Compound & Symmetry & System & Method & Remark & Result \\
\hline
Hf$_7$N$_8$Zr & P$\bar{1}$ & N-site O (site 3 of 4), 1 of 16 replaced & r2SCAN meta-GGA & - & electronic density of states near the Fermi level (within about 0.4 eV) 0.298 states/eV per atom \\
HfInPd$_2$ & P4/mmm & In-site Pb, 1 in every 8, with +1.6% equibiaxial strain parallel to (001) in the ordered crystal's frame & r2SCAN meta-GGA & - & electronic density of states near the Fermi level (within about 0.4 eV) 0.453 states/eV per atom \\
As$_2$BiLa$_4$Sb & P2/m & La-site Sr (next to 3 As, 2 Bi and 1 Sb), 1 of 16 replaced & r2SCAN+D3(BJ) & - & electronic density of states near the Fermi level (within about 0.4 eV) 0.314 states/eV per atom \\
Ag$_3$Al$_4$CuLa$_2$ & P$\bar{4}$m2 & Al-site Ga (site 2 of 3), 12.5% Ga-doped & HSE06 hybrid DFT & - & electronic density of states near the Fermi level (within about 0.4 eV) 0.481 states/eV per atom \\
BaGaO$_8$P$_2$ & C2/m & P-site S, 1 of 8 replaced & r2SCAN meta-GGA & doubtful: the average over energy may be far from the value at the Fermi level itself, and can even change the other way & electronic density of states near the Fermi level (within about 0.4 eV) 0.589 states/eV per atom \\
MnFe2Al & F-43m & neutral Al-on-Mn antisite, 32-atom cell & r2SCAN meta-GGA & - & electronic density of states near the Fermi level (within about 0.4 eV) 0.919 states/eV per atom; spin polarization near the Fermi level -3.66 % \\
Pd$_{12}$Sn$_3$W & P4/mmm & Pd-site Pt (site 3 of 5), 4.17% Pt-doped & DFT-LDA & - & electronic density of states near the Fermi level (within about 0.4 eV) 0.517 states/eV per atom \\
Ga$_2$GeSr$_2$ & C2/m & neutral interstitial Kr atom, simulation box of 30 atoms & HSE12s & - & electronic density of states near the Fermi level (within about 0.4 eV) 0.317 states/eV per atom \\